{"formula": "HfCu2", "sg": "P6/mmm, No. 191", "case": "+1.5% equibiaxial strain in (0001)", "xc": "SG4", "calculated band gap [eV]": 0.00}
{"formula": "Na2AuCuTe2", "sg": "P-6m2", "xc": "r2SCAN", "density [g/cm³]": 6.132, "mean distance to the nearest neighbour [Å]": 2.872, "lattice constant a [Å]": 4.551, "lattice constant c [Å]": 8.480, "mean distance from the Na site to its 12 nearest neighbours [Å]": 3.376}